Simulation summary

Calculations on HgCu2SiTe2S2 in C2 with HSE06 with spin–orbit coupling yield an equilibrium electron-hole pair density of the undoped crystal at 600 K of 1.2e+15 cm⁻³ and an equilibrium electron-hole pair density of the undoped crystal at 900 K of 6.9e+16 cm⁻³. Calculations on Rh2ThSi2 in I4/mmm with r²SCAN yield a mean onsite force constant of the thorium atoms of 138 N/m, a mean onsite force constant of the rhodium atoms of 188 N/m and a mean onsite force constant of the silicon atoms of 166 N/m. Calculations on ordered RuSb0.5As1.5 in Pm (evaluated at temperature T = 300 K) with r²SCAN yield a lattice thermal conductivity (κl) along [100] of 20 W/mK, a κL,b of 25 W/mK and a lattice thermal conductivity κl in the c direction of 20 W/mK. With r²SCAN with spin–orbit coupling, we obtain for electron carriers in Bi2SrBa3O9 in P-3m1 (remark: The undoped crystal's own electrons and holes change the coefficient by 10 μV/K or more up to 10¹⁹ per cm³ at 900 K, and the second set's often at heavier doping and lower temperature too. Those values hang on the gap, and on giving electrons and holes the same relaxation time. r2SCAN usually makes a gap too narrow) a thermoelectric power at room temperature and a carrier density of 1e+18 cm⁻³ of -320 μV/K, a thermoelectric power at room temperature and a carrier density of 1e+19 cm⁻³ of -141 μV/K and a thermoelectric power at room temperature and a carrier density of 1e+20 cm⁻³ of -40 μV/K. With r²SCAN+U, we obtain for V2CoF9 in C2 (remark: has imaginary modes; without LO-TO splitting) a highest-frequency Γ mode without LO–TO splitting of 706 cm-1. Calculations on Bi2Te2O7 in C2/m with r²SCAN (remark: has imaginary modes) yield an electronic part of the relative permittivity (εel) of 4.72, an index of refraction (n) of 2.17, a birefringence Δn of 0.374, a reflectance R (hν < Eg) of 0.136, an electronic polarisability of 24.5 Å³ per formula unit and a highest longitudinal-optic (LO) polar mode frequency of 746 cm-1. With HSE06 with spin–orbit coupling, we obtain for electrons in delafossite CuScO2 in R-3m a thermoelectric power at room temperature and a carrier density of 1e+18 cm⁻³ of -570 μV/K, a thermoelectric power at room temperature and a carrier density of 1e+19 cm⁻³ of -373 μV/K, a thermoelectric power at room temperature and a carrier density of 1e+20 cm⁻³ of -187 μV/K and a thermoelectric power at room temperature and a carrier density of 1e+21 cm⁻³ of -63 μV/K. Calculations on the P 2p XPS peak of ZrSnP2O8 in C2/m (reference: CoP, in space group 62) with r²SCAN yield a binding energy EB (E_VBM = 0) of 131.43 eV, a XPS chemical shift of 1.93 eV, an initial-state contribution to the core-level shift of -0.57 eV and a screening contribution to the core-level shift of 2.50 eV. With HSE06 with spin–orbit coupling, we obtain for BeZrSi in P63/mmc an intrinsic Seebeck coefficient at room temperature with DOS scattering of -12 μV/K, an intrinsic Seebeck coefficient at 600 K with DOS scattering of -25 μV/K and an intrinsic Seebeck coefficient at 900 K with DOS scattering of -27 μV/K. Calculations on TlZr2C MAX phase with r²SCAN yield a 298 K rms displacement ⟨u_c²⟩^(1/2) of zirconium atoms of 0.058 Å, a u_rms,⊥c(Zr, 298 K) of 0.059 Å, a 298 K rms displacement ⟨u_c²⟩^(1/2) of thallium atoms of 0.069 Å, a u_rms,⊥c(Tl, 298 K) of 0.096 Å, a 298 K rms displacement ⟨u_c²⟩^(1/2) of carbon atoms of 0.073 Å and a u_rms,⊥c(C, 298 K) of 0.065 Å. With r²SCAN, we obtain for AlZr3C in Cmcm an axial strain εa (%) at a volume strain of 1% of 0.29, a percent change in lattice parameter b per 1% change in volume of 0.42 and a percent c-axis strain at 1% volumetric strain of 0.29. With r²SCAN, we obtain for TiMgAg2S4 in I-4 a highest longitudinal-optic (LO) polar mode frequency of 450 cm-1.